First-principles data

When the (110) Hf3Sb surface (I-4, #82) (slab thickness = 15.7 Å) is calculated with HSE03, the computed energy band gap is 0.00 eV.

We ran r2SCAN on Ru2CaBa3O8Cl (Cm, #8) (middle one of the dopant pairs) and found that its density of states within about 0.4 eV of the Fermi energy is 0.576 states/eV per atom.

We ran HSE06 on TaSr2N3 (C2/c, #15) and found that its computed largest spacing between adjacent energy levels near the Fermi level is 3.530 eV and its computed energy gap between occupied and unoccupied states is 3.530 eV.

When the (110) Cu2NiPd3 surface (P4/mmm, #123) (slab thickness = 4.1 Å) is calculated with HSE06, the net magnetization is 0.28 μB/atom.

We ran PBEsol on the (010) W2Si surface (Fddd, #70) (slab thickness = 6.3 Å) and found that its density of states within about 0.2 eV of the Fermi energy is 0.798 states/eV per atom.

When molybdenum replacing niobium in Ru3NbSi2 (P4/mmm, #123) (1/4 substitution) is calculated with r2SCAN, the cell length a is 2.898 Å, the c-axis lattice parameter is 9.536 Å, the average distance from the dopant site to its 14 nearest neighbors is 2.885 Å and the relative change in volume per atom is -0.702 %.

We ran PBEsol on the (110) CuLa3O6 surface (P2/m, #10) (slab thickness = 9.5 Å) and found that its ionisation energy is 5.20 eV.

We ran r²SCAN+SOC on a neutral strontium interstitial in Pt3IrSr2Ge4 (P-4m2, #115) (cell size N_atoms = 30) and found that its density of states within about 0.4 eV of the Fermi energy is 0.374 states/eV per atom.

We ran r2SCAN on InTlTe (Cmc2_1, #36) (remark: doubtful: it includes the strain energy of another functional's geometry) and found that its excess enthalpy over a mechanical mixture of P63/mmc In2Te and P63/mmc Tl2Te is 2.004 meV atom⁻¹.

We ran r2SCAN on Sn3Sb2As (I4/mmm, #139) and found that its cell length a is 4.262 Å and its c-axis lattice parameter is 18.02 Å.

When the (101) Bi2SnGa2 surface (I4/mmm, #139) (slab thickness = 3.7 Å) is calculated with PBEsol+D3 (remark: doubtful), the density of states within about 0.2 eV of the Fermi energy is 0.637 states/eV per atom.

When Be3Ba3As2PH3 (R3, #146) is calculated with revTPSS, the average volume per atom is 17.9 A^3/atom.

When a neutral B interstitial in Sr2AuIn7 (P4mm) (30-atom cell) is calculated with PBEsol, the density of states within about 0.4 eV of the Fermi energy is 0.330 states/eV per atom.

We ran PBEsol on iridium replacing copper in auricupride (Cu3Au) (1/24 substitution) and found that its density of states within about 0.4 eV of the Fermi energy is 0.319 states/eV per atom.

When the (100) NiFe2W surface (I-4m2, #119) (slab thickness = 7.2 Å) is calculated with SOGGA, the net magnetization is 0.96 μB/atom.

When a 2D sheet of GeSiS3 (P2_1/c, #14) (layer count 2) is calculated with r²SCAN+rVV10, the cleaving energy is 0.29 J/m2.

When La2MgGeO6 (R-3, #148) is calculated with r²SCAN+rVV10, the computed largest spacing between adjacent energy levels near the Fermi level is 4.855 eV and the computed energy gap between occupied and unoccupied states is 4.855 eV.

We ran PBEsol on ordered Ga1.5Al1.5N2As (P3m1, #156) and found that its density of states within about 0.4 eV of the Fermi energy is 0.155 states/eV per atom.

We ran HSE06 on ordered Sr2Mg0.5Zn0.5Sb2 (Cm, #8) and found that its computed energy band gap is 1.09 eV.

When Ru7NiV2Si6 (Fmm2, #42) is calculated with PET-OMat-S (machine-learned potential), the B0 is 229 GPa.

When Ti7C3N4 (R-3m) is calculated with HSE06, the density of states within about 0.4 eV of the Fermi energy is 0.249 states/eV per atom.

We ran r2SCAN on a neutral Ge interstitial in SnGe5Si8 (R3m) (42-atom cell, from the pure elements) and found that its formation energy is 3.30 eV.

We ran HSE06 on a neutral gallium-site vacancy (5-fold site) in Ga3RhSr (I4mm, #107) (cell size N_atoms = 25) and found that its density of states within about 0.4 eV of the Fermi energy is 0.437 states/eV per atom.

When the (100) AlGa2Zr surface (I-4m2, #119) (slab thickness = 7.7 Å) is calculated with r2SCAN, the density of states within about 0.2 eV of the Fermi energy is 0.495 states/eV per atom.

We ran PBEsol on PbInBa2P (P2_1/m, #11) and found that its B0 is 20 GPa.

When VPd2Au2 (I4/mmm) is calculated with r²SCAN+SOC, the average volume per atom is 15.5 A^3/atom.

When a neutral germanium-on-titanium antisite defect in half-Heusler PdTiGe (pure-element reservoirs, 24-atom supercell) is calculated with HSE06 (remark: doubtful: it includes the strain energy of another functional's geometry), the formation energy is 2.50 eV.

When the (001) surface of Bi5Se8 (F-43m) (11.9 Å film) is calculated with HISS (remark: doubtful: it includes the strain energy of another functional's geometry), the specific surface energy is 0.13 J/m2.

We ran r2SCAN on a neutral tungsten-site vacancy (site 1 of 2) in MoW2Ta2Si10 (Fmm2, #42) (pure-element reservoirs, 45-atom supercell) and found that its formation energy is 4.22 eV.

When gold replacing platinum in Ni5PtMn2 (Pbam, #55) (1/4 substitution) is calculated with SevenNet-0 (machine-learned potential), the ΔE_sub is 0.79 eV.

When a neutral oxygen-site vacancy in low quartz (SiO2) (27-atom host supercell, O-rich regime) is calculated with PBEsol (remark: doubtful), the formation energy is 5.42 eV.

When Mo3As (Pm-3n) is calculated with HSE06, the density of states within about 0.4 eV of the Fermi energy is 0.409 states/eV per atom.